First-principles data

vdW-DF3-opt2 gives Au_Pd (next to 4 Ag, 2 Nb and 6 Pd) in NbPd5Ag2 intermetallic [I4/mmm] (1 out of 20) (remark: doubtful: it includes the strain energy of another functional's geometry) an energy of substitution of 0.24 eV.
DFT (PBEsol) gives Ga_Al in RuCu3Al4 intermetallic [P4/mmm] (1 out of 16) an energy of substitution of 0.50 eV.